First-principles data

## SnSe2, sheet
HSEsol results
theoretical smallest direct gap: 1.037 eV